Simulation summary

At the r2SCAN+rVV10 level, ZrO₂:(Ba,Mo) in the polar Pca2₁ phase, on 3.12% and 3.12% of cation sites respectively (fully relaxed, single Zr₃₀BaMoO₆₄ SQS) shows a mean Bader charge on Ba atoms of 1.54 e, a mean Bader charge on Zr atoms of 2.69 e, a mean Bader charge on Mo atoms of 2.84 e and a mean Bader charge on O atoms of -1.33 e.
According to r2SCAN+rVV10, monoclinic (P21/c) Hf0.75Zr0.25O2 with Ba on 6.25% of the cation sites and compensating vacancies on 3.12% of the O sites (stress-free, one quasi-random Hf23Zr7Ba2O62 cell) has a mean Bader charge on Ba atoms of 1.54 e, a mean Bader charge on Hf atoms of 2.71 e, a mean Bader charge on Zr atoms of 2.66 e and a mean Bader charge on O atoms of -1.36 e.